PBEsol run on Y5Ni2Te [Fmmm] finished: unit-cell parameter a = 10.69 Å, lattice parameter b = 10.69 Å, cell parameter along the c axis = 13.18 Å
PBEsol run on Ba2GeP2 [P21/c, no. 14], Al dopant on a Ge site, 1 of 8 replaced finished: calculated ε(lowest unoccupied) − ε(highest occupied) = 0.088 eV